First-principles data

At the HSE level, a random alloy of CuIn0.233Sc0.767O2 (R-3m) shows a theoretical band-gap energy of 3.23 eV.